Computed values

* low-cristobalite SiO2(101) (single-silanol coverage: 4.9 nm⁻²), band of the bend of OH bonded to Hf (one mode per cell) at the reacting site after the step Hf-O-H* + ZnEt2 → Hf-O-ZnEt* + C2H6 (earlier: HfCl4 binds at O-H and loses Cl as HCl, then H2O replaces the grafted group's Cl with OH, releasing HCl (three times)), in-plane cell area of 1.6 nm²: r2SCAN+rVV10 (remark: the product may have lower forms; less sure, as it couples to atoms that were held) proportion of the band due to the named motion 40 %
* hydroxylated monoclinic HfO2(-111), with 2.3 terminal OH and 2.3 bridging OH per nm², band of the twist of CH2 bonded to C and Si (mixed with the rock of CH3 bonded to C; the lower in wavenumber of 2 such; one mode per cell) at the reacting site after the step O-H* + Si(nPr)Cl3 → O-Si(nPr)Cl2* + HCl, 1.3 nm² cell: r2SCAN+rVV10 (remark: the product may have lower forms) proportion of the band due to the named motion 47 %
* (0001) surface of β-Si3N4 bearing 6.0 NH2 and 6.0 NH per square nanometer, band of the antisymmetric Ru-C stretch of C bonded to O and Ru (mixed with the skeletal bend at C bonded to three C and Ru; one mode per cell) at the reacting site after the step Ru(dmbd)(CO)3 → Ru(dmbd)(CO)2* + CO (dmbd = 2,3-dimethylbutadiene), in-plane cell area of 1.5 nm²: r2SCAN+rVV10 (remark: the product may have lower forms; less sure, as it couples to atoms that were held) proportion of the band due to the named motion 40 %